crystal, case, theory, remark, "log10 of the equilibrium fractional coverage by the intact molecule at 250 °C, ignoring reactions"
clean (110) surface of tungsten, "W(CO)6 adsorbed on a full inhibitor layer of butanethiol (bound by BuSH → C4H9S* + ½ H2; 6.1 per nm²), 1.48 nm² cell, gas at 10 Pa", transition-state theory on r2SCAN+rVV10, not checked against measurements; with estimated vibrations, -10.4